Calculated properties

compound	space group	theory	remark	total magnetic moment per atom [Bohr magnetons per atom]
Zr₂Be₂Hg	Cmmm, orthorhombic	r2SCAN	-	0.0
BaAs8	P-1	r2SCAN	-	0.0
Cd₂MoO₄(SeO₃)	P2₁, monoclinic	r2SCAN	-	0.0
MoO₂	Pnma, orthorhombic	r²SCAN+U	-	0.7
Li4GeO4	Cmcm	HSE06	-	0.0
Cu₂HgSiTeS₃	Cm, monoclinic	r²SCANh	-	0.0
TmLu₂Fe₉	R3̄m, rhombohedral	r2SCAN	4f moments left out	1.6
hexagonal La₂O₃	-	HSE06	-	0.0